Within DFT-LDA, a 2D form of In2TeSe (remark: doubtful) is found to have an ionization potential of 5.73 eV.

A 2D form of diantimony tritelluride (strained +1% along both in-plane axes) was studied in r²SCAN, where its ionization potential equals 5.18 eV.

Within GGA-PBE, a 2D form of tin(II) oxide (strained +1.6% along both in-plane axes) is found to have an ionization potential of 5.42 eV.

A sheet of As2STe2 was studied in PBE+D3 (remark: doubtful), where its ionization potential equals 5.89 eV.

A 2D form of FeAu2SiS4 was studied in GGA-PBEsol, where its ionization potential equals 4.62 eV.

A sheet of WMoS2Se2 (+3.2% uniaxial strain along a shortest lattice vector) was studied in HSE, where its ionization potential equals 5.94 eV.

Within MS2, a 2D form of cadmium diiodide is found to have an ionization potential of 6.56 eV.

A 2D form of In2Sb2S3Te2Se was studied in GGA-PBEsol (remark: doubtful), where its ionization potential equals 5.03 eV.

Within PW91, a sheet of HfSO4 is found to have an ionization potential of 4.79 eV.

Within HSE06@PBE, a 2D form of WMo3O12 (strained -2% along both in-plane axes) (remark: doubtful) is found to have an ionization potential of 9.62 eV.

Within GGA-PBEsol, a 2D form of ScAsSe2Te (using the ScSbSe2Te cell parameters) (remark: doubtful) is found to have an ionization potential of 4.98 eV.

A 2D form of Sb2Se2Te (strained +4.5% along both in-plane axes) was studied in GGA-PBEsol (remark: doubtful), where its ionization potential equals 5.22 eV.

Within SCAN, a sheet of InGaSe2 (+4% biaxial strain in its plane) (remark: doubtful: the cell isn't fully relaxed) is found to have an ionization potential of 6.02 eV.

A 2D form of Bi4Te3Se3 was studied in r2SCAN+D3(BJ), where its ionization potential equals 5.88 eV.

A sheet of WTe2 was studied in DFT-LDA, where its ionization potential equals 4.96 eV.

Within GGA-PBE, a 2D form of gallium monotelluride is found to have an ionization potential of 5.30 eV.

A 2D form of In6TeS2Se3 (strained +1.2% along both in-plane axes) was studied in HSE06@PBE (remark: doubtful), where its ionization potential equals 6.27 eV.

A 2D form of GeBi2Te4 was studied in r²SCAN (remark: doubtful), where its ionization potential equals 4.70 eV.

Within DFT-LDA, a 2D form of indium(II) sulfide (using the InSe cell parameters) is found to have an ionization potential of 6.34 eV.

Within HSE, a sheet of W2TeSe3 (remark: doubtful) is found to have an ionization potential of 5.56 eV.

Within HSEsol, a 2D form of titanium disulphide (using the TiSe2 cell parameters) is found to have an ionization potential of 6.41 eV.

Within RPBE, a 2D form of molybdenum(IV) selenide (strained -0.5% along both in-plane axes) is found to have an ionization potential of 5.21 eV.

A sheet of As2S3 was studied in PBEsol+D3(BJ), where its ionization potential equals 5.61 eV.

A 2D form of GeSb2S4 was studied in DFT-LDA (remark: doubtful), where its ionization potential equals 6.22 eV.